wurtzite aluminum nitride [P63mc], Zr-Ca pair (Zr_Al–Ca_Al), charge -1, spin 1/2, about Cs symmetry, nucleus: Zr with 5 N at 2.07 to 2.73 Å, part of the defect and with the most spin by HSE06 (remark: not checked against measurements) → quadrupolar coupling constant of ⁹¹Zr -12.9 MHz, η 0.41
monoclinic ZrO2 [P21/c], La on Zr's site next to Nb on Zr's site, charge -1, spin 1/2, about C1 symmetry, nucleus: Zr with 7 O at 2.06 to 2.27 Å, 3.4 Å from the atom with the most spin by PBEsol on HSE06 geometries (remark: not checked against measurements) → quadrupolar coupling constant of ⁹¹Zr -22.7 MHz
ordered Hf0.5Zr0.5O2 [Pc], La-F pair (La_Hf–F_O), polar orthorhombic phase, Hf and Zr in alternate (001) planes, charge +1, spin 1/2, on the O site with 1 Hf and 2 Zr at a mean 2.11 Å, about C1 symmetry, nucleus: Zr with 7 O at 2.01 to 2.35 Å, 2.11 Å from the atom with the most spin by r2SCAN on HSE06 geometries (remark: a lower, rearranged state exists) → quadrupolar coupling constant of ⁹¹Zr -15.8 MHz, spin density integrated over the atom's Voronoi cell -0.011 electrons
zircon-type ZrSiO4, La-La pair (La_Zr–La_Zr), charge +2, spin 2, about C2 symmetry, nucleus: Zr with 8 O at 2.05 to 2.30 Å, 2.11 Å from the atom with the most spin, mean of 2 alike by PBEsol on HSE06 geometries (remark: the defect's images may have set the spin's place) → quadrupolar coupling constant of ⁹¹Zr 22.8 MHz, spin density integrated over the atom's Voronoi cell -0.012 electrons